Relaxed structures from a DFT study of the aqueous cleavage of the Ge-O bond of Ge(OH)3-OGe(OH)3 (a cluster model of GeO2) by OH⁻; no further explicit waters

They can include metastable forms and fragments. Learned potentials proposed many of the starting structures.

The reactants' complex (2 Ge, 7 H and 8 O atoms, charge -1, singlet), relaxed in B3LYP-D4 in a continuum of water:
17
pbc="F F F"
O -0.546 1.831 2.829
Ge -0.153 0.589 1.626
O 1.544 0.238 1.959
O -1.216 -0.826 1.846
O -0.387 1.197 -0.025
Ge -0.553 0.193 -1.52
O -1.566 1.199 -2.609
O -1.703 -1.073 -0.915
O 0.928 -0.375 -2.152
O 2.644 -0.87 -0.231
H -1.499 2.018 2.866
H 1.977 -0.198 1.168
H -1.527 -1.117 0.957
H -1.029 1.644 -3.284
H -1.594 -1.916 -1.383
H 1.982 -0.701 -0.981
H 2.696 -1.834 -0.15

The products' complex (2 Ge, 7 H and 8 O atoms, charge -1, singlet), relaxed in B3LYP-D4 in a continuum of water:
17
pbc="F F F"
O 0.005 -1.834 -3.224
Ge 0.041 -0.873 -1.733
O -1.404 -1.434 -0.872
O 1.512 -1.198 -0.75
O 0.07 0.849 -2.075
Ge -0.088 1.242 1.512
O -1.433 0.013 1.506
O -0.105 2.103 3.086
O 1.441 0.319 1.697
O -0.242 2.183 0.091
H 0.747 -1.631 -3.817
H -1.491 -0.971 -0.001
H 1.586 -2.135 -0.501
H -1.382 -0.586 2.269
H -0.793 2.786 3.119
H 1.585 -0.236 0.9
H -0.05 1.403 -1.208

An intermediate (2 Ge, 7 H and 8 O atoms, charge -1, singlet), relaxed in B3LYP-D4 in a continuum of water:
17
pbc="F F F"
O -1.871 -2.052 2.058
Ge -0.958 -0.612 1.538
O -0.059 -0.305 3.052
O -2.068 0.743 1.195
O 0.061 -0.933 0.158
Ge 0.75 0.275 -1.176
O 2.05 0.85 -0.035
O 1.083 -1.174 -2.223
O -0.881 1.108 -1.209
O 1.334 1.449 -2.51
H -2.457 -2.387 1.361
H 0.562 0.435 2.96
H -1.813 1.074 0.297
H 2.013 0.33 0.783
H 0.836 -1.974 -1.733
H -0.848 1.881 -1.793
H 2.264 1.291 -2.726
